optPBE-vdW run on Ti5MoRu4(101) surface (P4/mmm, No. 123), 12.0 Å film finished: vacuum work function = 3.94 eV
r2SCAN+D3(BJ)-ATM run on TiMoSe4 (Cm, No. 8), atomically thin sheet, 4 layers finished: vacuum work function = 5.84 eV
vdW-DF2 run on Au4Zn (R-3m), (0001) surface, 11.4 Å film (remark: doubtful) finished: vacuum work function = 5.48 eV
HSE03 run on Ba3Au3Ag2(110) surface (Cmcm, No. 63), 8.8 Å film finished: vacuum work function = 2.40 eV
BLYP run on TiNb2Mo(110) surface (F-43m, No. 216), 4.5 Å film finished: vacuum work function = 3.99 eV
hybrid DFT (HSE06) run on Mg3Zn2Sn (P4/mmm), (110) surface, 11.7 Å film finished: vacuum work function = 3.96 eV
r2SCAN+D3(BJ)+SOC run on MgZrPtPd(110) surface (F-43m, No. 216), 6.9 Å film finished: vacuum work function = 4.06 eV
DFT (r2SCAN) run on TiRhAs(10-10) surface (P-62m, No. 189), 22.3 Å film finished: vacuum work function = 3.90 eV
DFT-PBEsol run on Ta4MoVC6(100) surface (C2/m, No. 12), 9.3 Å film finished: vacuum work function = 4.20 eV
DFT (LDA) run on PdZn3(100) surface (I4/mmm, No. 139), 7.4 Å film finished: vacuum work function = 4.70 eV
DFT-PBEsol run on Sc5GaTe4(100) surface (I4/m, No. 87), 9.1 Å film finished: vacuum work function = 3.41 eV
optB88-vdW run on Y6CoBr10 (P-1), (010) surface, 8.0 Å film (remark: doubtful) finished: vacuum work function = 3.87 eV
BLYP run on CrIr2(10-10) surface (P-62m, No. 189), 12.4 Å film finished: vacuum work function = 4.38 eV
hybrid DFT (HSE06) run on Fe3CoNi6(010) surface (P21/m, No. 11), 8.0 Å film finished: vacuum work function = 4.20 eV
HISS run on CoNi2Te2(110) surface (Ibam, No. 72), 10.3 Å film finished: vacuum work function = 4.69 eV
hybrid DFT (HSE06) run on In8Sn3(100) surface (C2/m, No. 12), 5.1 Å film finished: vacuum work function = 4.12 eV
DFT-PBEsol run on Nb3Ru, (010) film, about 9 Å thick ({110} on the underlying cubic axes), with V for the outermost Nb finished: vacuum work function = 4.40 eV
DFT (r2SCAN) run on TaW5Mo(100) surface (Fmm2, No. 42), 7.9 Å film finished: vacuum work function = 4.17 eV
DFT (r2SCAN) run on Co2Si3(0001) surface (P-3m1, No. 164), 9.3 Å film (remark: doubtful: a missing or small moment may come from starting with too little spin, or none) finished: vacuum work function = 4.71 eV
hybrid DFT (HSE06) run on Ta2Nb5Co6(10-11) surface (R-3m, No. 166), 8.4 Å film finished: vacuum work function = 4.20 eV
DFT (r2SCAN) run on Cu2Sb2Se5, neutral Sb vacancy in a sheet, 36-atom cell (remark: doubtful) finished: vacuum work function = 5.57 eV
rVV10 run on Hf3Se2 (I4/mmm, No. 139), atomically thin sheet, 3 layers (remark: doubtful) finished: vacuum work function = 4.11 eV
DFT-PBEsol run on LaPtAuAl2, thin (100)-oriented layer, about 9 Å thick (on the ordered crystal's own axes), with Cd for the outermost Al finished: vacuum work function = 3.90 eV
r2SCAN+rVV10+SOC run on Hf2TiS2Se4, point defect Bi_S in a sheet, 1 in 6 (remark: doubtful) finished: vacuum work function = 5.36 eV